Q: What does GW (G₀W₀@PBE) give for Mg2ZnO3 (space group P-3m1) (-0.75% biaxial strain in the (0001) plane)?
A: The computed smallest direct gap is 5.224 eV.